Simulation summary

PBEsol on r2SCAN geometries run on Ga on Ti's site in amorphous Ti47N33O20, mean over sites (remark: not checked against measurements; a learned potential made the glass; some hops don't start from their lowest state; only 2 sites gave a value; sites were chosen for an easy hop of the host's atom) finished: solute–vacancy binding energy for an adjacent Ti vacancy (positive = attraction) = 0.07 eV, barrier to jump into a neighbouring Ti vacancy = 0.34 eV, difference in vacancy-mediated diffusion activation energy from Ti self-diffusion, taken as barrier difference less vacancy binding energy = -0.81 eV
RPBE on r2SCAN geometries run on Al-for-Ti substitution in amorphous Ti₄₂Si₈N₅₀, avg. over sites (remark: not checked against measurements; a learned potential made the glass; only 2 sites gave a value; sites were chosen for an easy hop of the host's atom) finished: solute–vacancy binding energy for an adjacent Ti vacancy (positive = attraction) = 0.14 eV, difference in vacancy-mediated diffusion activation energy from Ti self-diffusion, taken as barrier difference less vacancy binding energy = -0.62 eV
PBEsol on r2SCAN geometries run on Be-for-Ti substitution in amorphous Ti₄₂C₁₇N₄₁, avg. over sites (remark: not checked against measurements; a learned potential made the glass; some hops differ from the host atom's; sites were chosen for an easy hop of the host's atom) finished: solute–vacancy binding energy for an adjacent Ti vacancy (positive = attraction) = 0.04 eV
PBEsol on r2SCAN geometries run on Pd on Ti's site in amorphous TiB2, mean over sites (remark: not checked against measurements; a learned potential made the glass; some hops differ from the host atom's; sites were chosen for an easy hop of the host's atom) finished: solute–vacancy binding energy for an adjacent Ti vacancy (positive = attraction) = 0.04 eV